Calculated properties

compound  case  functional  remark  result
NH₂/H-terminated Si(100)-(2×1) (one of each per dimer, all NH₂ on the same side of the dimer row)  band of the bend of NH bonded to Mo and Si (the higher in wavenumber of 2 such; one mode per cell) at the reacting site after the step N-H* + MoO2Cl2 → N-MoO2Cl* + HCl, in-plane cell area of 1.2 nm²  GGA-PBEsol  not checked against measurements; the product may have lower forms; rough, from few k-points  infrared intensity (per cell, summed over both in-plane directions) 170 km/mol
SiO₂ (amorphous, surface OH: 4.1 nm⁻²)  band of the umbrella of CH3 bonded to Si (3 modes per cell) at the reacting site after the step O-H* + SiMe3(OEt) → O-SiMe3* + EtOH, in-plane cell area of 1.5 nm²  r2SCAN+rVV10  not checked against measurements; one small patch, and a learned potential made the glass; the product may have lower forms  infrared intensity (per cell, field normal to the surface) 27 km/mol
clean AlN(10-10)  band of the rock of NH2 bonded to Al and N (mixed with the twist of NH2 bonded to Al and N; one mode per cell) at the reacting site after the step N2H4(g) → N2H3* + H* (at two bonded surface atoms (bare Al and bare N)), in-plane cell area of 1.2 nm²  GGA-PBEsol  not checked against measurements; the product may have lower forms; rough, from few k-points  infrared intensity (per cell, summed over both in-plane directions) 160 km/mol